DFT results

Task: estimate the LDA result for Se substituting for N (site 2 of 2) in Ta2N (P-31m) (1 in 9).
Answer: density of electronic states g(E) within roughly 0.4 eV on either side of the Fermi level 0.436 states/eV per atom

Q: What does TPSSh give for InGa₃Al₂P₆ (C222, No. 21)?
A: The theoretical widest DOS gap near the Fermi level E_F is 2.195 eV and the theoretical energy gap between occupied and unoccupied states is 2.195 eV.